Simulation summary

monoclinic CuGa₅S₈ (space group C2) | DFT-r2SCAN | peak electromechanical coupling k² of the shear thickness mode: 0.2 % | maximum e31,f of a clamped film: 0.12 C m⁻² | maximum thin-film energy harvesting figure of merit: 0.16 GPa
monoclinic V₆O₅F₁₉ (space group Cm) | r2SCAN+U+rVV10 and HSE06 | peak electromechanical coupling k² of the shear thickness mode: 44.5 % | maximum e31,f of a clamped film: 1.47 C m⁻² | maximum thin-film energy harvesting figure of merit: 13.7 GPa
ZnAl10O16 (space group R3m) | DFT-r2SCAN | peak electromechanical coupling k² of the shear thickness mode: 0.3 % | maximum e31,f of a clamped film: 0.17 C m⁻² | maximum thin-film energy harvesting figure of merit: 0.4 GPa
tetragonal Ba₂ZnTe₂F₂ (space group P-4m2) | r2SCAN+rVV10 and r2SCAN | peak electromechanical coupling k² of the shear thickness mode: 0.1 % | maximum e31,f of a clamped film: 0.07 C m⁻² | maximum thin-film energy harvesting figure of merit: 0.05 GPa
tolovkite (IrSbS) (space group P2₁3) | DFT-r2SCAN | peak electromechanical coupling k² of the shear thickness mode: 0.0 % | maximum e31,f of a clamped film: 0.05 C m⁻² | maximum thin-film energy harvesting figure of merit: 0 GPa
AuPS2 (space group Pm) | r2SCAN+rVV10 and r2SCAN | peak electromechanical coupling k² of the shear thickness mode: 17.9 % | maximum e31,f of a clamped film: 0.89 C m⁻² | maximum thin-film energy harvesting figure of merit: 7.2 GPa
orthorhombic Sr₂ScAlSe₅ (space group Cmc2₁) | r2SCAN+rVV10 and r2SCAN | peak electromechanical coupling k² of the shear thickness mode: 0.6 % | maximum e31,f of a clamped film: 0.29 C m⁻² | maximum thin-film energy harvesting figure of merit: 0.68 GPa
triclinic CaSc₂MoO₆ (space group P1) | r2SCAN+U and HSE06 | peak electromechanical coupling k² of the shear thickness mode: 3.0 % | maximum e31,f of a clamped film: 0.68 C m⁻² | maximum thin-film energy harvesting figure of merit: 3.1 GPa